DFT results

Compound  System  Method  Remark  Reaction enthalpy ΔH at T = 298 K [eV]
reaction Ru(dmbd)(CO)3(g) + 6 Al(CH3)3(g) → RuAl6(s) + dmbd(g) + 3 CO(g) + 18 CH3(g)  dmbd: 2,3-dimethylbutadiene  ωB97M-V with measured sublimation enthalpies and rev-vdW-DF2's formation energy of the solid  this method missed its lab check  31.05
reaction Ru(acac)2(CO)2(g) + 2 H2(g) → Ru(s) + 9/2 C2H4(g) + 3 CO2(g)  acac: acetylacetonate  ωB97M-V with measured sublimation enthalpies  this method missed its lab check  1.36